* Zr₂CoGe₂ [C2/m, monoclinic]: r2SCAN meta-GGA crystallographic density D_x 7.60 g/cc, E_coh 5.53 eV per atom
* rubidium cadmium tribromide [Pm3̄m, cubic]: r²SCAN+rVV10 crystallographic density D_x 4.46 g/cc, energy above the convex hull of competing phases 50 meV atom⁻¹, E_coh 2.73 eV per atom; vs experiment: RbCdBr3 (NH4CdCl3 type, Pnma): density 4.68 g/cm³